Within TASK, InSeI (space group P3m1) (on the lattice of InSeBr) is found to have an electron effective mass of 0.41 m_e.

Within revPBE0, Kr (space group Im-3m, cubic) is found to have a calculated smallest direct gap of 9.632 eV. Measurements on Kr (solid, Fm-3m) find a band gap of 11.62 eV (4.2 K, exciton absorption series limit).

Within LDA, As2BIn (space group Cm, monoclinic) is found to have a density of states within about 0.4 eV of the Fermi level of 0.119 states/eV per atom.

BaGa2GeO6 (space group R-3, rhombohedral) was studied in r2SCAN, where its formation energy equals -2.29 eV/atom.

Bi3Li4SbSr4 (space group I4mm, tetragonal) (+1.5% uniaxial strain parallel to [100]) was studied in evGW0@r²SCAN, where its calculated band gap equals 1.40 eV.

AlO6ScZn3 (space group R3m, rhombohedral) (pressurized to 1.5 GPa) was studied in r2SCAN, where its change in volume equals -0.838 %.

Within PBEsol+D3(BJ), As2BiLi12P (space group Imm2, orthorhombic) (remark: doubtful: the gap is so narrow that the bands may be inverted) is found to have a hole mass (harmonic mean over directions) of 0.378 m_e.

Bi3Cd4Rb (space group P4/mmm, tetragonal) was studied in PBEsol+D3(BJ), where its volume equals 29.6 Å³/atom.

COTe (space group R3m, rhombohedral) (pressurized to 1 GPa) was studied in HISS, where its calculated band gap equals 3.80 eV.

Within HSE06, SSb4Se5 (space group C2/m, monoclinic) (remark: doubtful: it includes the strain energy of another functional's geometry) is found to have a formation energy of -0.18 eV/atom.

AlN2Ti (space group R-3m, rhombohedral) was studied in PBEsol, where its volume equals 8.8 Å³/atom.

InPd2Te (space group P-6m2, hexagonal) was studied in HSE06, where its volume equals 20.5 Å³/atom.

C4TaW2Zr (space group P2/m, monoclinic) was studied in r2SCAN, where its calculated band gap equals 0.00 eV.

Within LDA, AgAuCu2 (space group P4/mmm, tetragonal) is found to have an elastic constant C13 of 163.1 GPa, an elastic constant C33 of 185.9 GPa, an elastic constant C44 of 82.12 GPa, a Poisson's ratio (Hill average) of 0.382, a longitudinal speed of sound in a polycrystal of 4.219 km/s and a transverse speed of sound in a polycrystal of 1.845 km/s.

CoCuIrTi (space group F-43m, cubic) was studied in MACE-MPA-0 (machine-learned potential) (remark: without LO-TO splitting), where its highest zone-center phonon equals 216 cm-1.

In5P2BiSb2 (space group R3m) was studied in SevenNet-0 (machine-learned potential), where its elastic constant C44 equals 11.89 GPa, its Poisson's ratio (Hill average) equals 0.358, its longitudinal speed of sound in a polycrystal equals 3.085 km/s, its transverse speed of sound in a polycrystal equals 1.450 km/s and its elastic Debye temperature equals 151.6 K.

PtPdLiGa (space group P4mm) was studied in PBEsol, where its volume equals 13.4 Å³/atom.

AcBi2Li3 (space group P-3m1, trigonal) was studied in MS0 (remark: doubtful: the gap is so narrow that the bands may be inverted), where its electron effective mass equals 0.22 m_e.

Within r2SCAN, Cd5FeY (space group P4/mmm, tetragonal) (lattice parameters set to YFeIn5 values) is found to have a density of states within about 0.4 eV of the Fermi level of 0.701 states/eV per atom and a largest spin moment on one atom of 2.963 μB.

Within r2SCAN, FeO6RuSr (space group P-31c, trigonal) is found to have a magnetic moment of 0.67 μB/atom.

Within r2SCAN, Al2BN4Sc (space group R3m, rhombohedral) is found to have a volume of 10.3 Å³/atom.

Within PET-MAD-S 1.6 (machine-learned potential), Mo3Ti4 (space group Cm, monoclinic) (+1% equibiaxial strain in (010)) is found to have a volume of 16.6 Å³/atom.

Within DD-r²SCANH, Cl5MoORb2 (space group I4mm, tetragonal) ((110) plane strained biaxially by +2%, remaining dimensions unchanged) is found to have a magnetic moment of 0.11 μB/atom.

At2Ge (space group P63mc, hexagonal) was studied in DSH, where its calculated smallest direct gap equals 1.953 eV.